Ti₅Nb₅Mo₂ [#12]; PBEsol; B_0: 161 GPa
Sn₂OFBr (110) surface [#67], 10.3-Å-thick slab; LDA; E_vac − E_VBM: 5.43 eV
Sc₂CoAs [#38], P-for-As substitution, 1 out of 6; r2SCAN; electronic density of states near the Fermi level (within about 0.4 eV): 0.680 states/eV per atom
ZrTi₂In₅ (100) surface [#139], 4.3-Å-thick slab; HSEsol; electronic density of states near the Fermi level (within about 0.2 eV): 0.981 states/eV per atom
eta2-AlCu [#12]; BEEF-vdW; electronic density of states near the Fermi level (within about 0.4 eV): 0.208 states/eV per atom
CuAu-type CuInS₂, Pb-for-In substitution, 1 out of 8; PBEsol+D3(BJ) (remark: doubtful: it includes the strain energy of another functional's geometry); substitution energy E_sub: 1.41 eV
ullmannite-type IrSbSe, Bi-for-Sb substitution, 1 out of 8; GW (G0W0@r²SCAN); calculated largest eigenvalue gap in the neighborhood of the Fermi level: 1.550 eV; calculated HOMO-LUMO energy gap ΔE_HL: 1.550 eV
AuCu₂SiS₄ [#121]; MACE-MPA-0 (machine-learned potential); c44: 26.92 GPa; VRH Poisson's ratio: 0.373; longitudinal sound speed in the polycrystalline material: 4.413 km/s; S-wave velocity of the polycrystalline material: 1.987 km/s; Debye temperature from elastic constants: 250.0 K